Calculated properties

compound	space group	theory	result
Ag2Au3Sn2	C2/m	r2SCAN	Sn 5p electron count per atom (filled states) 2.8; occupied Sn 5p band center relative to the Fermi level -3.54 eV
Ir6Ga5Al	Immm	r2SCAN	calculated SOC-corrected band gap 0.00 eV
KNa2PbF8	P2/m	r²SCAN + spin-orbit coupling	magnetocrystalline anisotropy energy per unit volume 0.012 MJ/m³; magnetic anisotropy energy (MAE) 0.0073 meV per magnetic atom
SrCuAu	P-6m2	r2SCAN	mean Bader atomic volume of strontium 19.3 Å3; mean Bader atomic volume of copper 20.8 Å3; mean Bader atomic volume of gold 31.1 Å3